First-principles data

CCSD(T)//ωB97X-D3(BJ) predicts that the loss of H⁻ from SiH2FI on gas-phase electron attachment to leave neutral SiHFI (remark: not checked against measurements) has a thermochemical threshold at 0 K of 3.18 eV. r2SCAN predicts that an ordered alloy with C on 1 of 8 Si sites in Si (silicon) (Fd-3m) (neutral Si7C cell of symmetry P-43m, in shear on (111) along [11-2], other stresses relaxed) has a ΔV/V0 at shear strain γ = 1.4% of 0.0 %, a ΔV/V0 at shear strain γ = 3.5% of 0.0 %, a ΔV/V0 at shear strain γ = 7% of -0.1 %, a ΔV/V0 at shear strain γ = 10.5% of -0.3 %, a ΔV/V0 at shear strain γ = 14% of -0.7 % and a ΔV/V0 at shear strain γ = 17.5% of -1.2 %.